Simulation summary

When a neutral N vacancy (site 6 of 8) in Ge3Si3N8 (Cc) (28-atom cell) is calculated with HSE06, the calculated widest DOS gap near the Fermi level E_F is 1.887 eV, the calculated highest occupied to lowest unoccupied eigenvalue gap is 1.350 eV, the net magnetic moment of the simulation cell (spin only) is 1 μ_B and the largest local magnetic moment (spin contribution) is 0.181 μ_B.

When Ba2CuGa7 (P4mm) is calculated with PBEsol (remark: doubtful), the density of states N(E) averaged over approximately E_F ± 0.4 eV is 0.347 states/eV per atom.

When Co substituting for Fe in FeIr7 (I4/mmm) (1 in 4) is calculated with PBEsol, the cell length a is 5.376 Å, the c lattice constant is 7.608 Å, the average nearest-neighbor distance at the 12-coordinate dopant site is 2.687 Å and the lattice volume change on a per-atom basis is -0.176 %.

We ran HISS on IrPTe (P213) and found that its calculated E_g is 1.86 eV.

When the (100) surface of SrTaIr (P4/nmm) (6.8 Å film) is calculated with vdW-DF2, the vacuum work function is 2.82 eV.

We ran PET-OMat-S (machine-learned potential) on the Co2Pt (100) surface (C2/m) (film thickness 7.7 Å) and found that its surface energy σ is 2.18 J/m^2.

We ran r2SCAN on TiPtNiZn (I-4m2) and found that its calculated E_g is 0.00 eV.

When Ca2SCl2 (R-3m) is calculated with r2SCAN+D3(BJ), the calculated E_g is 4.14 eV.

When LaPtGe2 (Cmcm) is calculated with PET-MAD-S 1.6 (machine-learned potential), the Voigt–Reuss–Hill shear modulus is 36.77 GPa, the Hill Young's modulus E_H is 96.63 GPa, the VRH Poisson's ratio is 0.314, the longitudinal sound velocity v_l (polycrystalline) is 3.799 km/s, the transverse sound velocity v_t of the polycrystalline aggregate is 1.978 km/s and the θ_D^el is 238.2 K.

We ran r2SCAN on Ag substituting for Hg (next to 1 Cl and 1 P) in Hg2PCl2 (C2/m) (substituted fraction x = 1/12) and found that its calculated widest DOS gap near the Fermi level E_F is 1.257 eV and its calculated highest occupied to lowest unoccupied eigenvalue gap is 0.218 eV.

We ran rev-vdW-DF2 on a two-dimensional (2D) nanosheet of NbSe2I2 (C2/m) (1 ML) and found that its heat of formation is -0.69 eV/atom.

When vanadium substituting for Ti in TiSi3C4 (Amm2) (substituted fraction x = 1/6) is calculated with PBEsol (remark: doubtful: the moment doesn't fit the electron count, so bands are partly filled on this k-mesh), the net magnetic moment of the simulation cell (spin only) is 0.657 μ_B and the largest local magnetic moment (spin contribution) is 0.349 μ_B.

We ran r2SCAN+D3(BJ)-ATM on the Ca2RuH6 (111) surface (Fm-3m) (film thickness 16.4 Å) and found that its surface energy σ is 0.72 J/m^2.

We ran r2SCAN on a neutral In-on-Ga antisite (6-fold site) in Sc3In3Ga2N8 (Cm) (supercell of 48 atoms) and found that its average nearest-neighbor outward relaxation at the defect site is 0.112 Å and its displacement d_max of the most displaced host atom is 0.305 Å.

We ran TASK on the Ba2SeTe (110) surface (P4/mmm) (film thickness 6.8 Å) and found that its CBM depth below vacuum is 0.97 eV.

When Y substituting for Hf (site 1 of 2) in CaHf3Pd12 (P4/mmm) (substituted fraction x = 1/6) is calculated with PET-OMat-S (machine-learned potential), the energy of substitution is 0.00 eV.